crystal & symmetry & case & functional & remark & result \\
\hline
VCr$_{2}$ & Fd$\bar{3}$m & - & r2SCAN & doubtful: two programs disagree under PBEsol & refractive index at 589 nm 4.688; extinction coefficient at 589 nm 4.910; refractive index at 193 nm 0.896 \\
CdHgSn$_{2}$Se$_{2}$ & Pccm & 1/1 superlattice & PBEsol & doubtful & refractive index at 589 nm 4.051 \\
MoMnFeGa & F$\bar{4}$3m & - & PBEsol & doubtful & refractive index at 589 nm 5.989; extinction coefficient at 589 nm 4.371; extinction coefficient at 193 nm 2.058 \\
AgBi & Pmma & - & mBEEF & doubtful & refractive index at 589 nm 2.051 \\
Y$_{2}$BiO$_{2}$ & I4/mmm & - & mBEEF & doubtful & refractive index at 589 nm 0.957; extinction coefficient at 589 nm 0.253 \\
TiGeO$_{4}$ & P$\bar{4}$2$_{1}$m & 2/2 superlattice & r2SCAN & doubtful: two programs disagree under PBEsol & refractive index at 589 nm 2.506; extinction coefficient at 193 nm 0.829 \\